Relaxed structures from a DFT study of C substituting for Si at the coincidence interface of Si-terminated CoSi2(111) with Ti(0001)

They can include metastable forms and reference structures, such as a clean host or a free molecule. Learned potentials proposed many of the starting structures, and made any amorphous part.

A slab (CCo35Si69Ti48, net moment 4.6 μB), relaxed in r2SCAN with the first 33 atoms held:
153
Lattice="9.3964 3.255 0 -7.5171 6.51 0 0 0 35.7" pbc="T T F"
Ti -2.58 3.977 13.349
Ti -0.26 5.552 13.349
Ti -2.784 6.773 13.349
Ti 3.94 2.814 13.506
Ti 2.346 4.963 13.506
Ti 5.004 5.27 13.506
Ti 0.183 2.941 13.698
Ti -5.062 4.899 13.698
Ti -0.744 8.462 13.698
Ti 1.878 1.007 14.305
Ti 7.6 4.387 14.305
Ti 1.812 7.653 14.305
Si -1.721 3.299 15.64
Si 1.962 3.299 15.58
Si 5.573 3.314 15.58
Si -3.801 6.369 15.64
Si 3.755 6.434 15.58
Si -0.102 6.635 15.64
Si 0.005 0.009 15.672
Co 3.778 2.088 16.165
Co -1.875 5.434 16.181
Co 1.797 5.467 16.165
Co 5.714 5.493 16.165
Co 0.105 2.149 16.272
Co -5.709 5.362 16.272
Co -0.02 8.791 16.272
Si 3.763 4.349 17.016
Si 1.924 1.046 17.115
Si -3.763 4.343 17.086
Si 0.015 4.344 17.086
Si 7.544 4.408 17.115
Si -1.876 7.615 17.086
Si 1.822 7.593 17.115
Ti -0.921 2.986 5.909
Ti 6.234 3.856 6.141
Ti -4.421 6.011 6.216
Ti 1.793 2.096 6.303
Ti 0.993 5.11 6.272
Ti 5.609 6.501 6.506
C -6.328 6.669 6.516
Ti -0.106 7.776 6.461
Ti 3.629 4.431 6.57
Ti -1.673 5.263 6.591
Ti 2.631 7.887 6.851
Ti 4.699 1.697 7.026
Ti -0.695 0.78 7.319
Ti 0.531 3.434 8.36
Ti -5.621 6.892 8.589
Ti -2.05 3.287 8.667
Ti -4.87 4.227 8.737
Ti 5.309 4.662 8.733
Ti -2.967 6.187 8.738
Ti -0.18 6.231 8.708
Ti 6.702 2.433 8.8
Ti 2.535 5.598 8.768
Ti 3.116 2.801 8.878
Ti 1.841 8.294 9.363
Ti -0.33 1.142 9.913
Ti -2.701 8.164 10.774
Ti 0.909 4.625 10.939
Ti 3.74 4.326 11.131
Ti -1.919 5.341 11.086
Ti 5.434 6.6 11.07
Ti -4.807 6.079 11.204
Ti 0.03 7.527 11.287
Ti 6.568 3.8 11.438
Ti 1.913 2.123 11.49
Ti -1.225 2.766 11.45
Ti 2.708 6.954 11.587
Ti 1.864 9.737 12.383
Si 3.771 2.166 18.545
Si -1.874 5.433 18.546
Si 1.874 5.435 18.545
Si 5.65 5.444 18.546
Si 0.03 2.181 18.591
Si -5.644 5.413 18.589
Si -0.008 8.706 18.59
Co -3.751 4.348 19.347
Co 3.764 4.348 19.282
Co 0.006 4.355 19.348
Co 1.907 1.086 19.365
Co 7.519 4.367 19.361
Co -1.877 7.598 19.351
Co 1.867 7.588 19.366
Si 0.006 0.006 20.122
Si -1.873 3.276 20.12
Si 1.892 3.266 20.113
Si 5.636 3.265 20.113
Si -3.743 6.508 20.132
Si -0.006 6.512 20.135
Si 3.762 6.509 20.116
Si 3.766 4.348 21.62
Si 1.887 1.091 21.663
Si -3.754 4.345 21.652
Si 7.525 4.348 21.658
Si 0.01 4.352 21.652
Si -1.876 7.601 21.657
Si 1.881 7.601 21.665
Co 0.006 0.006 22.423
Co -1.869 3.262 22.408
Co 1.892 3.266 22.413
Co 5.641 3.263 22.413
Co -3.756 6.511 22.431
Co 0.004 6.52 22.436
Co 3.762 6.511 22.418
Si 0.009 2.179 23.167
Si 3.766 2.175 23.179
Si -5.636 5.425 23.187
Si -1.875 5.427 23.172
Si 1.884 5.429 23.184
Si 5.645 5.431 23.164
Si 0.003 8.69 23.187
Si -1.873 3.26 24.7
Si 1.891 3.26 24.718
Si 5.64 3.255 24.718
Si -7.506 6.509 24.727
Si -3.755 6.518 24.727
Si 0.005 6.523 24.737
Si 3.757 6.511 24.726
Co 0.01 2.177 25.463
Co 3.764 2.174 25.489
Co -5.625 5.423 25.498
Co -1.878 5.428 25.47
Co 1.877 5.422 25.497
Co 5.644 5.425 25.462
Co 0.003 8.695 25.5
Si 7.528 4.356 26.249
Si 1.881 1.085 26.261
Si -3.745 4.332 26.252
Si -0.007 4.338 26.251
Si 3.765 4.348 26.259
Si -1.87 7.595 26.263
Si 1.884 7.596 26.255
Si 0.019 2.166 27.753
Si 3.763 2.173 27.786
Si -5.593 5.399 27.8
Si -1.876 5.444 27.76
Si 1.839 5.406 27.8
Si 5.63 5.419 27.753
Si 0.008 8.734 27.802
Co -3.707 4.31 28.528
Co -0.045 4.314 28.526
Co 3.752 4.345 28.547
Co 7.527 4.401 28.527
Co 1.882 7.596 28.53
Co 1.888 1.075 28.551
Co -1.868 7.608 28.552
Si 1.891 3.254 29.171
Si 5.638 3.255 29.174
Si -3.754 6.517 29.175
Si 0.018 6.526 29.159
Si 3.742 6.518 29.158
Si 1.891 9.744 29.16

A slab (Co35Si70Ti48, net moment 5.8 μB), relaxed in r2SCAN with the first 33 atoms held:
153
Lattice="9.3964 3.255 0 -7.5171 6.51 0 0 0 35.7" pbc="T T F"
Ti -2.58 3.977 13.349
Ti -0.26 5.552 13.349
Ti -2.784 6.773 13.349
Ti 3.94 2.814 13.506
Ti 2.346 4.963 13.506
Ti 5.004 5.27 13.506
Ti 0.183 2.941 13.698
Ti -5.062 4.899 13.698
Ti -0.744 8.462 13.698
Ti 1.878 1.007 14.305
Ti 7.6 4.387 14.305
Ti 1.812 7.653 14.305
Si -1.721 3.299 15.64
Si 1.962 3.299 15.58
Si 5.573 3.314 15.58
Si -3.801 6.369 15.64
Si 3.755 6.434 15.58
Si -0.102 6.635 15.64
Si 0.005 0.009 15.672
Co 3.778 2.088 16.165
Co -1.875 5.434 16.181
Co 1.797 5.467 16.165
Co 5.714 5.493 16.165
Co 0.105 2.149 16.272
Co -5.709 5.362 16.272
Co -0.02 8.791 16.272
Si 3.763 4.349 17.016
Si 1.924 1.046 17.115
Si -3.763 4.343 17.086
Si 0.015 4.344 17.086
Si 7.544 4.408 17.115
Si -1.876 7.615 17.086
Si 1.822 7.593 17.115
Ti -0.863 2.953 5.968
Ti 6.329 3.863 6.169
Ti 0.992 5.061 6.287
Ti 1.866 2.165 6.401
Ti -4.449 5.933 6.354
Ti 5.692 6.429 6.489
Ti 0.018 7.791 6.456
Ti 3.684 4.392 6.6
Ti -1.714 5.281 6.6
Ti 2.686 7.562 6.782
Ti 4.74 1.653 6.987
Ti -0.748 0.802 7.475
Ti 0.566 3.359 8.394
Ti -5.617 6.885 8.533
Ti -2.022 3.305 8.682
Ti -4.821 4.202 8.669
Ti -0.17 6.182 8.68
Ti 6.685 2.382 8.79
Ti 5.366 4.663 8.785
Ti 2.56 5.542 8.784
Ti -2.978 6.22 8.789
Ti 3.176 2.747 8.917
Ti 1.82 8.248 9.23
Ti -0.242 1.065 9.976
Ti -2.657 8.18 10.83
Ti 0.897 4.606 10.949
Ti 3.747 4.33 11.139
Ti -1.91 5.333 11.084
Ti 5.411 6.64 11.068
Ti -4.821 6.102 11.171
Ti 0.042 7.518 11.278
Ti -1.274 2.768 11.423
Ti 6.59 3.789 11.428
Ti 1.928 2.122 11.517
Ti 2.697 6.987 11.567
Ti 1.863 9.729 12.421
Si 3.77 2.167 18.545
Si -1.874 5.434 18.545
Si 1.871 5.435 18.545
Si 5.65 5.445 18.545
Si 0.029 2.181 18.59
Si -5.643 5.413 18.59
Si -0.008 8.709 18.589
Co -3.748 4.347 19.35
Co 3.763 4.349 19.281
Co 1.906 1.086 19.364
Co 0.003 4.353 19.35
Co 7.517 4.371 19.363
Co -1.877 7.599 19.35
Co 1.867 7.588 19.364
Si 0.005 0.008 20.118
Si -1.873 3.276 20.13
Si 1.891 3.266 20.111
Si 5.636 3.267 20.111
Si -3.742 6.509 20.13
Si -0.007 6.512 20.13
Si 3.763 6.51 20.111
Si 3.764 4.349 21.62
Si 1.886 1.092 21.662
Si -3.752 4.346 21.656
Si 0.007 4.351 21.657
Si 7.522 4.353 21.662
Si -1.877 7.604 21.657
Si 1.88 7.603 21.663
Co 0.004 0.008 22.416
Co -1.871 3.264 22.428
Co 1.89 3.265 22.409
Co 5.638 3.267 22.409
Co -3.756 6.514 22.427
Co 0.002 6.521 22.428
Co 3.762 6.512 22.41
Si 0.01 2.177 23.175
Si 3.764 2.177 23.172
Si -5.637 5.427 23.175
Si -1.876 5.432 23.181
Si 1.883 5.43 23.172
Si 5.64 5.432 23.172
Si 0 8.692 23.176
Si 0.003 0.005 24.72
Si -1.876 3.261 24.729
Si 1.883 3.261 24.718
Si 5.64 3.261 24.718
Si -3.756 6.514 24.728
Si 0.001 6.516 24.729
Si 3.761 6.513 24.718
Co 0.005 2.175 25.477
Co 3.761 2.175 25.474
Co -5.636 5.426 25.477
Co -1.878 5.43 25.483
Co 1.881 5.429 25.475
Co 5.64 5.429 25.475
Co 0.001 8.687 25.477
Si 1.883 1.087 26.262
Si -3.756 4.342 26.265
Si 0.004 4.343 26.265
Si 3.762 4.343 26.259
Si 7.522 4.344 26.263
Si -1.876 7.599 26.265
Si 1.881 7.598 26.263
Si 0.002 2.173 27.779
Si 3.76 2.174 27.778
Si -5.638 5.428 27.779
Si -1.878 5.429 27.783
Si 1.88 5.43 27.779
Si 5.639 5.429 27.778
Si 0.001 8.685 27.78
Co 1.882 1.086 28.549
Co 3.76 4.342 28.546
Co -3.757 4.341 28.552
Co 0.003 4.342 28.552
Co 7.519 4.343 28.55
Co -1.878 7.598 28.551
Co 1.88 7.597 28.55
Si 0.002 0.002 29.206
Si -1.877 3.257 29.206
Si 1.882 3.256 29.203
Si 5.639 3.258 29.203
Si -3.757 6.512 29.205
Si 0.001 6.512 29.206
Si 3.76 6.512 29.204
